r2SCAN with spin-orbit coupling gives Y2GeCl2 (R-3m, rhombohedral) an energy gap from the r2SCAN meta-GGA with spin-orbit interaction of 0.28 eV.